Relaxed structures from a DFT study of an N vacancy near the interface of SiO2 on GaN(1-100)

They can include metastable forms and reference structures, such as a clean host or a free molecule. Learned potentials proposed many of the starting structures, and made any amorphous part.

A periodic cell (Ga80H4N79O70Si35, charge -4, net moment 1 μB), relaxed in r2SCAN:
268
Lattice="12.7344 0 0 0 10.3688 0 -0.7418 0.9081 25.2844" pbc="T T T"
N 10.886 4.709 0.355
Ga 10.902 2.739 0.57
N 1.397 4.755 0.649
N 4.579 4.853 0.622
Ga 10.928 7.939 0.643
Ga 1.386 8.051 0.618
N 10.844 9.896 0.612
N 1.475 10.043 0.569
Ga 1.401 2.804 0.675
N 7.711 4.627 0.671
Ga 7.73 8.026 0.686
Ga 4.595 2.893 0.803
Ga 4.545 8.072 0.81
N 4.626 10.03 0.801
Ga 7.734 2.711 0.93
N 7.695 9.997 0.875
Ga 12.52 0.239 1.492
N 12.507 2.19 1.543
Ga 9.347 5.368 1.546
Ga 12.475 5.422 1.468
Ga 2.961 5.481 1.604
N 9.33 7.32 1.596
N 12.541 7.381 1.567
Ga 9.347 0.216 1.717
Ga 2.987 0.289 1.693
N 2.982 2.239 1.663
N 9.404 2.16 1.699
Ga 6.171 5.435 1.668
N 2.919 7.427 1.66
N 6.156 7.379 1.671
Ga 6.149 0.274 1.834
N 6.117 2.214 1.815
N 12.502 4.776 3.333
Ga 12.506 2.816 3.406
N 2.969 4.803 3.426
N 9.338 4.768 3.403
Ga 12.524 7.997 3.42
N 12.525 9.961 3.354
Ga 2.963 2.849 3.501
Ga 9.365 2.818 3.512
N 6.147 4.797 3.486
Ga 2.938 8.017 3.506
Ga 6.151 7.997 3.525
Ga 9.335 7.966 3.453
N 9.341 9.923 3.505
N 2.967 9.974 3.485
Ga 6.146 2.85 3.606
N 6.144 9.945 3.593
Ga 1.346 5.412 4.348
Ga 10.941 5.406 4.342
Ga 1.349 0.235 4.37
Ga 10.957 0.213 4.371
N 1.354 2.19 4.359
N 4.536 2.192 4.443
N 7.769 2.178 4.434
N 10.953 2.168 4.386
Ga 4.539 5.434 4.412
Ga 7.762 5.415 4.395
N 1.351 7.365 4.396
N 4.539 7.38 4.418
N 7.753 7.361 4.413
N 10.938 7.356 4.355
Ga 4.536 0.24 4.462
Ga 7.764 0.221 4.454
Ga 1.359 2.811 6.211
Ga 10.926 2.817 6.221
N 1.361 4.764 6.19
N 4.55 4.781 6.238
N 7.744 4.776 6.228
N 10.926 4.769 6.189
Ga 1.365 7.988 6.248
Ga 10.929 7.988 6.205
N 1.367 9.945 6.203
N 10.933 9.943 6.204
Ga 4.546 2.83 6.271
Ga 7.753 2.824 6.267
Ga 4.539 8 6.276
Ga 7.738 7.999 6.263
N 7.745 9.95 6.27
N 4.546 9.951 6.269
N 2.951 2.162 7.126
N 12.502 2.159 7.114
Ga 9.345 5.407 7.145
N 12.499 7.341 7.13
N 9.345 7.36 7.148
Ga 12.52 10.577 7.141
N 6.155 2.185 7.166
N 9.341 2.178 7.17
Ga 2.936 5.406 7.17
Ga 6.148 5.417 7.165
Ga 12.518 5.392 7.162
N 2.954 7.357 7.191
N 6.138 7.37 7.188
Ga 2.944 10.576 7.173
Ga 6.141 10.597 7.174
Ga 9.351 10.593 7.151
Ga -0.232 2.796 8.946
Ga 2.949 2.807 8.957
Ga 6.147 2.842 9
Ga 9.324 2.829 9.011
N -0.235 4.741 8.989
N 2.965 4.757 8.983
N 6.159 4.793 9.002
N 9.326 4.776 8.982
Ga -0.221 7.954 8.978
Ga 6.118 8.009 9.042
Ga 9.346 8.005 8.983
N -0.224 9.909 8.956
N 2.974 9.905 8.99
N 6.143 9.961 8.997
N 9.334 9.961 8.983
Ga 2.935 7.948 9.077
N 1.352 2.05 9.76
N 4.559 2.17 9.872
N 10.913 2.175 9.905
Ga 4.537 5.439 9.917
Ga 7.755 5.408 9.939
Ga 10.922 5.389 9.927
N 1.307 7.283 9.906
N 10.92 7.347 9.923
N 7.753 7.366 9.897
Ga 1.377 10.492 9.916
Ga 4.543 10.578 9.929
Ga 7.731 10.628 9.883
Ga 10.948 10.591 9.874
N 7.725 2.215 9.965
N 4.553 7.399 10.056
Ga 1.364 5.265 10.158
Ga 1.357 2.983 11.457
Ga 10.936 2.847 11.73
Ga 4.506 2.896 11.655
N 4.574 4.837 11.724
Ga 10.969 8.011 11.735
Ga 7.805 8.054 11.683
N 1.421 9.797 11.73
N 7.736 10.004 11.695
N 10.965 9.958 11.69
Ga 7.692 2.867 11.821
N 7.771 4.802 11.804
N 10.829 4.78 11.768
Ga 1.389 7.758 11.839
N 4.567 9.998 11.764
Ga 4.638 8.072 11.974
N 2.883 2.235 12.442
N -0.16 2.123 12.532
Ga 2.913 5.82 12.538
N 9.328 2.165 12.627
Ga -0.195 5.374 12.621
Ga -0.144 10.501 12.633
Ga 9.362 10.609 12.562
Ga 6.143 5.436 12.665
N 6.35 7.375 12.734
N 9.366 7.446 12.679
Ga 2.933 10.593 12.709
Ga 6.15 10.598 12.7
N 6.063 2.198 12.766
Ga 9.336 5.457 12.794
N -0.309 7.366 12.884
N 3.534 7.472 13.433
H 9.389 2.443 13.607
O 2.521 4.589 13.828
Si 2.761 3.028 13.992
Si -0.017 2.78 14.136
O -0.363 4.34 14.159
O 6.066 4.503 14.236
O 6.228 9.611 14.247
O 9.32 9.83 14.185
H 2.915 10.379 14.219
Si 5.69 2.957 14.327
Si 9.352 8.233 14.267
O -0.169 9.655 14.275
Si 6.535 8.039 14.366
Si 12.229 8.101 14.469
O 9.377 5.027 14.59
O 1.454 2.408 14.736
O 4.142 2.687 14.757
O 11.632 1.922 15.001
O 8.004 7.706 14.988
O 10.707 7.786 15.005
Si 3.944 7.489 15.067
O 5.538 7.211 15.321
O 6.459 2.196 15.515
O 0.298 7.389 15.7
O 3.793 8.94 15.855
O 3.168 6.383 15.995
Si 9.315 4.697 16.145
Si 11.354 2.29 16.53
O 10.348 3.523 16.58
O 7.865 4.121 16.571
Si 7.205 2.693 16.837
O 8.224 1.476 17.072
O 0.004 2.717 17.243
O 9.6 5.86 17.238
Si 0.194 7.556 17.309
O 10.762 1.025 17.361
Si 3.963 9.188 17.428
Si 2.92 6.421 17.585
O 0.478 9.133 17.575
O 2.862 10.327 17.804
O 1.337 6.571 17.915
Si 9.344 1.108 18.135
O 11.563 7.227 18.11
O 3.676 7.747 18.149
O 5.356 9.663 18.128
O 6.314 2.872 18.162
O 3.51 5.114 18.34
Si 1.455 9.982 18.523
Si 10.166 6.552 18.566
Si 0.419 2.499 18.779
O 8.974 10.096 18.819
O 0.759 0.952 19.058
O 1.674 3.421 19.07
O 9.024 7.578 19.074
O 9.42 2.285 19.252
Si 3.115 3.975 19.422
O 4.16 2.753 19.478
Si 5.749 2.512 19.614
O 11.96 2.97 19.748
O 1.81 9.023 19.749
Si 5.668 9.815 19.727
Si 8.595 8.92 19.836
O 10.438 5.632 19.9
O 6.052 0.987 20.021
O 6.989 8.942 20.126
Si 10.583 2.426 20.377
O 4.341 9.462 20.611
O 6.408 3.411 20.788
O 10.876 0.937 20.905
O 3.075 4.578 20.915
O 3.219 7.149 20.897
Si 2.907 8.718 20.875
O 8.136 5.374 21.098
O 5.421 5.79 21.211
O 9.475 9.1 21.193
Si 9.742 5.119 21.283
O 10.053 3.527 21.426
Si 6.681 4.809 21.544
Si 3.827 5.836 21.563
O 12.089 9.021 21.745
Si 10.744 9.944 21.774
O 2.086 9.108 22.194
O 10.328 5.801 22.654
Si 0.592 9.298 22.802
O 3.445 5.798 23.136
O 0.344 10.892 23.084
O 6.718 4.695 23.152
O 10.545 10.467 23.272
O 2.646 0.923 23.805
O 8.21 11.052 23.786
O 8.257 6.631 23.884
O 5.432 11.102 23.851
Si 9.864 6.487 24.077
O 5.617 6.818 24.068
Si 6.899 5.876 24.246
O 0.519 8.435 24.151
Si 9.741 1.049 24.272
Si 1.111 1.306 24.252
O 10.08 2.615 24.32
O 0.794 2.869 24.334
O 10.413 7.957 24.321
Si 4.035 6.639 24.383
Si 6.865 1.184 24.529
Si 4.039 1.326 24.491
O 4.085 2.923 24.524
O 3.489 8.127 24.503
H 6.998 8.743 24.457
O 6.963 2.758 24.637
H 0.687 6.011 24.97

A periodic cell (Ga80H4N79O70Si35, charge -1), relaxed in r2SCAN:
268
Lattice="12.7344 0 0 0 10.3688 0 -0.7418 0.9081 25.2844" pbc="T T T"
N 10.894 4.702 0.409
Ga 10.905 2.727 0.591
N 4.574 4.834 0.626
Ga 1.392 8.035 0.613
N 10.854 9.886 0.636
N 1.467 10.026 0.6
Ga 1.405 2.787 0.689
N 7.713 4.606 0.695
N 1.397 4.74 0.669
Ga 10.932 7.932 0.655
Ga 7.738 8.011 0.696
Ga 4.595 2.876 0.803
Ga 4.551 8.054 0.814
N 4.625 10.008 0.826
Ga 7.733 2.693 0.938
N 7.699 9.982 0.898
Ga 12.521 0.228 1.498
Ga 9.337 5.357 1.548
Ga 12.482 5.415 1.475
N 12.51 2.179 1.566
Ga 2.968 5.47 1.601
N 9.341 7.305 1.624
N 12.547 7.367 1.587
Ga 9.349 0.204 1.722
Ga 2.989 0.272 1.698
N 9.405 2.149 1.716
N 2.984 2.223 1.678
Ga 6.17 5.418 1.659
N 2.92 7.411 1.675
N 6.161 7.362 1.687
Ga 6.151 0.259 1.84
N 6.116 2.199 1.827
N 12.501 4.769 3.343
Ga 12.508 2.806 3.413
N 2.972 4.793 3.432
N 9.341 4.762 3.413
Ga 12.529 7.989 3.43
N 12.526 9.954 3.368
Ga 2.967 2.837 3.504
Ga 9.368 2.809 3.517
N 6.151 4.789 3.493
Ga 2.94 8.007 3.511
Ga 6.156 7.986 3.532
Ga 9.347 7.958 3.471
N 9.348 9.915 3.517
N 2.966 9.964 3.497
Ga 6.15 2.84 3.607
N 6.148 9.934 3.606
Ga 1.35 5.404 4.344
Ga 10.941 5.402 4.348
Ga 1.351 0.226 4.374
Ga 10.961 0.204 4.381
N 1.355 2.181 4.362
N 4.54 2.183 4.446
N 7.774 2.173 4.442
N 10.956 2.16 4.394
Ga 4.544 5.425 4.412
Ga 7.765 5.408 4.402
N 1.353 7.356 4.41
N 4.538 7.37 4.427
N 7.76 7.352 4.423
N 10.953 7.351 4.385
Ga 4.539 0.229 4.463
Ga 7.769 0.213 4.456
Ga 1.359 2.796 6.212
Ga 10.932 2.806 6.226
N 1.36 4.752 6.181
N 4.555 4.772 6.24
N 7.754 4.77 6.238
N 10.926 4.762 6.188
Ga 10.951 7.982 6.24
N 1.365 9.936 6.203
N 10.942 9.935 6.212
Ga 4.552 2.819 6.269
Ga 7.762 2.816 6.274
Ga 1.367 7.981 6.259
Ga 4.539 7.99 6.282
Ga 7.752 7.991 6.27
N 4.546 9.94 6.269
N 7.755 9.943 6.271
N 2.955 2.148 7.112
N 12.505 2.143 7.116
Ga 12.518 5.391 7.146
N 6.16 2.179 7.161
N 9.351 2.175 7.174
Ga 2.936 5.395 7.155
Ga 6.153 5.408 7.173
Ga 9.355 5.4 7.165
N -0.206 7.338 7.192
N 2.946 7.343 7.203
N 6.143 7.359 7.177
N 9.359 7.353 7.159
Ga -0.21 10.557 7.16
Ga 2.942 10.561 7.169
Ga 6.146 10.589 7.165
Ga 9.36 10.587 7.157
Ga -0.231 2.784 8.945
Ga 2.956 2.781 8.941
Ga 6.156 2.832 8.998
Ga 9.341 2.823 9.021
N -0.246 4.739 8.955
N 2.958 4.738 8.966
N 6.158 4.785 9.014
N 9.347 4.773 9.007
Ga 6.129 8.003 9.025
Ga 9.367 8.003 8.995
N -0.22 9.881 8.974
N 2.962 9.885 8.981
N 6.143 9.954 8.98
N 9.346 9.959 8.981
Ga -0.169 7.925 9.074
Ga 2.928 7.932 9.091
N 1.362 2.031 9.735
N 4.559 2.17 9.857
N 7.737 2.21 9.947
N 10.93 2.181 9.923
Ga 4.527 5.427 9.911
N 7.759 7.359 9.873
Ga 1.373 10.491 9.911
Ga 4.538 10.575 9.902
Ga 7.733 10.622 9.871
Ga 10.95 10.589 9.895
Ga 7.763 5.406 9.951
Ga 10.946 5.393 9.956
N 10.936 7.347 9.955
N 4.55 7.379 10.008
Ga 1.352 5.177 10.065
N 1.382 7.234 10.109
Ga 1.341 2.949 11.438
Ga 4.5 2.894 11.649
N 4.454 4.853 11.726
Ga 7.772 8.041 11.662
N 1.385 9.871 11.738
N 4.534 9.983 11.721
N 7.721 9.992 11.669
N 10.942 9.967 11.708
Ga 7.71 2.862 11.809
Ga 10.979 2.884 11.757
N 7.788 4.804 11.817
N 11.017 4.838 11.819
Ga 10.947 8.023 11.772
Ga 4.58 8.052 11.884
Ga 1.418 7.934 12.047
N 2.881 2.256 12.44
N -0.142 2.144 12.55
N 9.352 2.187 12.616
N 6.257 7.354 12.645
Ga 9.332 10.619 12.568
N 6.077 2.178 12.7
Ga 6.094 5.401 12.66
Ga 2.741 5.598 12.746
N 9.323 7.445 12.671
Ga -0.186 10.546 12.655
Ga 2.932 10.629 12.679
Ga 6.128 10.582 12.65
Ga 0.006 5.496 12.792
Ga 9.402 5.463 12.807
N -0.311 7.437 12.946
N 3.192 7.542 13.217
H 9.389 2.454 13.602
Si 2.856 2.878 14.084
O 2.862 4.464 14.136
Si 0.049 2.764 14.171
O -0.149 4.35 14.201
O 5.988 4.433 14.197
O 6.12 9.584 14.183
O 9.164 9.827 14.173
H 2.884 10.365 14.172
Si 5.729 2.862 14.305
Si 6.397 8.012 14.281
Si 9.225 8.232 14.266
O -0.254 9.723 14.298
Si 12.125 8.18 14.535
O 9.518 5.061 14.591
O 1.498 2.29 14.745
O 4.237 2.366 14.745
Si 3.694 7.6 14.93
O 7.852 7.654 14.924
O 11.632 1.99 15.011
O 10.594 7.839 15.006
O 5.263 7.162 15.05
O 6.614 2.166 15.437
O 3.731 9.031 15.743
O 0.171 7.475 15.763
O 2.884 6.551 15.868
Si 9.391 4.735 16.156
O 7.931 4.136 16.475
Si 11.402 2.331 16.565
O 10.432 3.591 16.639
Si 7.288 2.709 16.789
O 8.29 1.493 17.07
O 0.084 2.719 17.232
O 9.605 5.906 17.252
Si 3.915 9.248 17.341
O 10.814 1.067 17.389
Si 0.103 7.658 17.38
Si 2.799 6.499 17.492
O 0.408 9.234 17.609
O 2.814 10.375 17.73
O 1.251 6.658 17.943
O 3.632 7.791 18.017
Si 9.384 1.098 18.149
O 6.366 2.945 18.08
O 5.31 9.702 18.054
O 3.427 5.173 18.173
O 11.48 7.346 18.187
Si 1.443 10.051 18.526
Si 10.123 6.58 18.616
Si 0.441 2.555 18.795
O 9.04 10.046 18.762
O 0.816 1.026 19.121
O 1.643 3.532 19.12
O 8.935 7.541 19.142
O 9.404 2.241 19.302
O 4.161 2.841 19.303
Si 3.119 4.065 19.32
Si 5.741 2.593 19.512
O 11.928 3 19.703
O 1.823 9.059 19.719
Si 5.64 9.891 19.652
Si 8.57 8.943 19.827
O 6.025 1.066 19.918
O 10.445 5.644 19.929
O 6.962 9.035 20.076
Si 10.595 2.423 20.389
O 4.325 9.558 20.565
O 6.357 3.487 20.721
O 3.194 4.66 20.815
O 10.934 0.95 20.936
O 3.275 7.225 20.882
Si 2.916 8.781 20.851
O 8.169 5.367 21.152
O 5.495 5.902 21.238
O 9.449 9.145 21.189
Si 9.77 5.107 21.31
O 10.082 3.52 21.453
Si 6.689 4.838 21.535
Si 3.89 5.909 21.523
O 12.074 9.002 21.764
Si 10.742 9.947 21.771
O 2.079 9.129 22.181
O 10.355 5.775 22.702
Si 0.589 9.285 22.798
O 3.481 5.814 23.099
O 0.326 10.874 23.116
O 6.696 4.687 23.156
O 10.541 10.448 23.288
O 2.636 0.892 23.844
O 8.216 11.039 23.819
O 8.27 6.603 23.939
O 5.433 11.072 23.884
Si 9.877 6.47 24.099
O 5.63 6.823 24.133
O 0.535 8.422 24.159
Si 9.75 1.038 24.279
Si 1.102 1.287 24.266
Si 6.898 5.854 24.252
O 10.089 2.604 24.356
O 0.791 2.85 24.365
Si 4.039 6.628 24.37
O 10.431 7.935 24.363
Si 6.866 1.169 24.542
Si 4.037 1.301 24.503
O 4.083 2.897 24.541
O 3.478 8.109 24.523
H 7.045 8.726 24.471
O 6.959 2.743 24.653
H 0.687 5.988 24.987

A periodic cell (Ga80H4N79O70Si35, charge -1), relaxed in r2SCAN:
268
Lattice="12.7344 0 0 0 10.3688 0 -0.7418 0.9081 25.2844" pbc="T T T"
N 10.872 4.718 0.406
Ga 10.885 2.744 0.588
Ga 10.914 7.948 0.644
Ga 1.372 8.054 0.619
N 10.834 9.904 0.636
N 1.448 10.046 0.601
Ga 1.386 2.807 0.69
N 7.69 4.632 0.705
N 1.379 4.759 0.672
N 4.556 4.85 0.651
Ga 7.711 8.03 0.687
Ga 4.574 2.894 0.811
Ga 4.528 8.07 0.808
N 4.604 10.025 0.824
Ga 7.709 2.715 0.938
N 7.678 9.998 0.897
Ga 12.501 0.249 1.497
Ga 9.318 5.378 1.547
Ga 12.462 5.434 1.473
N 12.49 2.199 1.567
Ga 2.947 5.49 1.612
N 9.316 7.326 1.607
N 12.525 7.386 1.586
Ga 9.326 0.225 1.717
Ga 2.969 0.292 1.698
N 2.963 2.242 1.685
N 9.383 2.17 1.714
Ga 6.147 5.439 1.673
N 2.901 7.432 1.677
N 6.138 7.382 1.684
Ga 6.13 0.279 1.839
N 6.095 2.218 1.833
N 12.484 4.792 3.345
Ga 12.488 2.829 3.415
N 2.949 4.815 3.442
N 9.319 4.783 3.411
Ga 12.508 8.012 3.425
N 12.507 9.977 3.368
Ga 9.344 2.831 3.515
Ga 2.946 2.86 3.51
N 6.123 4.809 3.504
Ga 2.923 8.032 3.51
Ga 6.132 8.009 3.527
Ga 9.317 7.98 3.451
N 9.324 9.938 3.513
N 2.949 9.989 3.499
Ga 6.125 2.86 3.612
N 6.125 9.958 3.606
Ga 10.92 5.424 4.342
Ga 10.937 0.229 4.372
Ga 1.334 0.252 4.374
N 1.335 2.208 4.372
N 7.751 2.194 4.442
N 10.934 2.185 4.393
Ga 1.33 5.432 4.351
Ga 4.518 5.448 4.426
Ga 7.741 5.431 4.396
N 1.335 7.383 4.403
N 4.521 7.393 4.427
N 7.736 7.375 4.415
N 10.92 7.372 4.355
Ga 7.746 0.235 4.455
Ga 4.52 0.255 4.468
N 4.516 2.209 4.46
Ga 1.342 2.832 6.22
Ga 10.907 2.83 6.225
N 1.345 4.786 6.195
N 7.724 4.79 6.227
N 10.905 4.783 6.184
Ga 1.352 8.009 6.249
Ga 10.909 8.008 6.199
N 1.354 9.967 6.206
N 10.919 9.962 6.204
Ga 4.528 2.846 6.286
Ga 7.734 2.837 6.273
N 4.524 4.799 6.26
Ga 4.526 8.019 6.279
Ga 7.722 8.015 6.263
N 4.529 9.97 6.275
N 7.729 9.966 6.271
N 2.928 2.19 7.145
N 12.486 2.182 7.117
Ga 9.324 5.422 7.142
Ga 12.493 5.417 7.145
N 9.329 7.373 7.14
N 12.481 7.363 7.116
Ga 12.505 10.6 7.138
N 6.138 2.202 7.172
N 9.325 2.191 7.17
Ga 2.913 5.427 7.187
Ga 6.132 5.435 7.172
N 2.94 7.376 7.194
N 6.124 7.386 7.186
Ga 2.931 10.601 7.177
Ga 6.128 10.612 7.18
Ga 9.336 10.605 7.153
Ga -0.259 2.813 8.948
Ga 2.935 2.819 8.982
Ga 9.303 2.83 9.016
Ga 6.134 2.855 9.01
N -0.247 4.761 8.97
N 2.926 4.777 9.029
N 6.137 4.809 9.004
N 9.309 4.778 8.969
Ga -0.243 7.993 8.957
Ga 6.112 8.027 9.046
Ga 9.331 8.013 8.98
N -0.228 9.944 8.951
N 2.963 9.948 8.993
N 6.133 9.977 8.999
N 9.324 9.968 8.977
Ga 2.937 7.993 9.071
N 1.326 2.114 9.8
N 4.544 2.195 9.882
N 10.897 2.174 9.904
Ga 7.744 5.417 9.94
Ga 10.899 5.39 9.906
Ga 4.534 5.467 9.937
N 1.29 7.339 9.872
N 10.916 7.342 9.896
N 7.743 7.372 9.886
Ga 1.367 10.525 9.927
Ga 4.54 10.601 9.941
Ga 7.724 10.633 9.894
Ga 10.935 10.587 9.879
N 7.709 2.221 9.967
Ga 1.333 5.37 10.056
N 4.541 7.425 10.053
Ga 1.251 2.938 11.534
Ga 10.907 2.812 11.738
Ga 4.498 2.907 11.678
N 10.852 4.758 11.743
N 4.564 4.855 11.739
Ga 10.987 7.962 11.722
Ga 7.812 8.055 11.681
N 1.433 9.805 11.724
N 10.968 9.912 11.679
N 7.738 10.005 11.698
Ga 7.677 2.862 11.837
N 7.778 4.797 11.788
Ga 1.446 7.783 11.817
N 4.566 10.025 11.772
Ga 4.652 8.104 11.995
N 2.844 2.283 12.433
N -0.21 2.058 12.563
N 9.311 2.144 12.633
Ga -0.224 5.261 12.649
Ga 2.965 5.869 12.55
N 9.381 7.419 12.648
Ga -0.156 10.444 12.637
Ga 9.368 10.581 12.575
Ga 6.16 5.451 12.671
N 6.356 7.386 12.724
Ga 2.933 10.619 12.726
Ga 6.155 10.611 12.721
N 6.045 2.212 12.782
Ga 9.335 5.438 12.803
N -0.229 7.214 12.824
N 3.541 7.493 13.449
H 9.377 2.421 13.615
O 2.351 4.633 13.748
Si 2.709 3.092 13.983
Si -0.055 2.703 14.179
O 12.315 4.265 14.157
O 6.123 4.521 14.23
O -0.131 9.511 14.213
O 6.253 9.612 14.247
O 9.382 9.785 14.184
H 2.933 10.425 14.236
Si 9.384 8.189 14.253
Si 5.684 2.996 14.352
Si 6.555 8.039 14.371
Si 12.278 7.964 14.449
O 9.375 4.999 14.578
O 1.444 2.411 14.738
O 4.108 2.834 14.721
O 10.742 7.671 14.932
O 11.629 1.824 15.036
O 8.027 7.68 14.961
Si 3.959 7.485 15.099
O 5.556 7.202 15.307
O 6.372 2.202 15.561
O 0.321 7.28 15.693
O 3.806 8.93 15.871
O 3.195 6.351 15.994
Si 9.301 4.664 16.144
O 10.328 3.473 16.535
O 7.844 4.096 16.543
Si 11.323 2.232 16.563
Si 7.175 2.682 16.868
O 8.192 1.459 17.074
O 9.594 5.816 17.243
O -0.028 2.678 17.259
Si 0.206 7.484 17.311
O 10.717 0.976 17.385
O 0.493 9.065 17.543
Si 3.958 9.165 17.457
Si 2.935 6.374 17.595
O 2.845 10.292 17.822
O 1.35 6.506 17.914
O 11.566 7.167 18.094
O 5.349 9.643 18.149
Si 9.298 1.09 18.158
O 6.331 2.884 18.217
O 3.678 7.71 18.153
O 3.519 5.063 18.343
Si 1.432 9.929 18.522
Si 10.159 6.524 18.57
Si 0.409 2.449 18.793
O 8.909 10.098 18.864
O 0.711 0.889 19.049
O 1.687 3.345 19.063
O 9.031 7.574 19.061
O 9.409 2.288 19.252
Si 3.11 3.934 19.435
O 4.172 2.73 19.533
Si 5.76 2.487 19.661
Si 5.66 9.789 19.75
O 11.96 2.935 19.77
O 1.785 8.97 19.753
O 10.422 5.624 19.922
Si 8.567 8.889 19.854
O 6.066 0.957 20.044
O 6.962 8.889 20.154
Si 10.567 2.412 20.384
O 4.316 9.456 20.62
O 10.83 0.923 20.93
O 6.418 3.371 20.853
O 3.033 4.567 20.918
Si 2.887 8.707 20.885
O 3.211 7.142 20.95
O 8.123 5.369 21.136
O 5.4 5.75 21.244
O 9.45 9.064 21.217
Si 9.727 5.101 21.299
O 10.044 3.514 21.443
Si 6.672 4.788 21.572
Si 3.803 5.807 21.575
O 12.062 9.01 21.771
Si 10.71 9.925 21.784
O 2.063 9.122 22.202
O 10.302 5.773 22.697
Si 0.571 9.295 22.807
O 0.308 10.886 23.116
O 6.718 4.707 23.192
O 3.438 5.761 23.163
O 10.52 10.447 23.297
O 2.616 0.914 23.842
O 8.197 11.056 23.818
O 5.411 11.092 23.881
O 8.246 6.657 23.96
Si 9.853 6.486 24.095
O 5.598 6.831 24.123
O 0.51 8.436 24.171
Si 9.732 1.051 24.278
Si 1.082 1.304 24.265
Si 6.883 5.89 24.268
O 10.075 2.617 24.354
O 0.77 2.868 24.366
Si 4.011 6.627 24.389
O 10.431 7.942 24.356
Si 6.845 1.184 24.54
Si 4.017 1.321 24.502
O 4.064 2.917 24.547
O 3.447 8.108 24.526
H 6.989 8.755 24.461
O 6.936 2.757 24.659
H 0.674 6.01 24.992
